Within DFT-PBE, a neutral Na vacancy (11-fold site) in Na6S5O (P31m) (36-atom cell, from the pure elements) (remark: doubtful: it includes the strain energy of another functional's geometry) is found to have a formation enthalpy of 1.99 eV. V_In[0] (next to 1 As and 3 P) in In₂PAs (No. 156) (supercell size: 36 atoms, reference: pure elements) was studied in PBE+D3(BJ) (remark: doubtful: it includes the strain energy of another functional's geometry), where its formation enthalpy equals 3.52 eV.